First-principles data

| Crystal | Space group | Functional | Remark | Heat of formation [eV per atom] | experimental value |
|---|---|---|---|---|---|
| InGaAl2O6 | R3 | MACE-MPA-0+D3(BJ) (machine-learned potential) | - | -2.6 | - |
| Ni₃Cu₃Sn₂ | Pm, monoclinic | DFT (PBEsol) | - | -0.1 | - |
| Ca₂HfO₄ | Pbam, orthorhombic | BLYP | doubtful: it includes the strain energy of another functional's geometry | -3.5 | - |
| InAgTe₂ | P-42₁m, tetragonal | LAK | doubtful: it includes the strain energy of another functional's geometry | -0.2 | InAgTe2 (I-42d): formation enthalpy = -123 kJ/mol |
| CdP₂ | Pa-3, cubic | r2SCAN meta-GGA | - | 0.1 | - |
| Li₂MgTa₂O₇ | I4/mmm, tetragonal | DFT (PBE) | - | -2.6 | - |
| MgCd₂Zn₃O₆ | Cm, monoclinic | MACE-MPA-0+D3(BJ) (machine-learned potential) | - | -1.6 | - |
| Zn₄As₂S | P4/mmm, tetragonal | MACE-MPA-0 (machine-learned potential) | - | 0.0 | - |